DFT results

Q: What does r²SCAN+rVV10 give for AlN(0001) with 75% of the surface Al atoms terminated by NH2 and 25% by NH3, after adsorption of 2.0 HF/nm² (surface unit cell of 1.00 nm²) (remark: from a provisional projection; the polar slab has an unscreened field)?
A: The ICOHP(F-Al), mean for added F bonded to 1 Al is -7.01 eV and the mean fluorine–aluminum bond order (ICOBI) for added fluorine bound to 1 Al is 0.53.